Compound & Theory & Result \\
\hline
perovskite Ti$_3$AlC(100) on a γ′-Cu$_3$Al(021) substrate & r²SCAN+rVV10 & work of separation 3.05 J/m²; shortest distance across 2.35 Å; contact potential -0.943 eV \\
fluorite CaF$_2$(111) on a tetragonal BaTe$_3$(100) substrate & r²SCAN+rVV10 & work of separation 0.201 J/m²; shortest distance across 2.57 Å; interface dipole -0.736 eV \\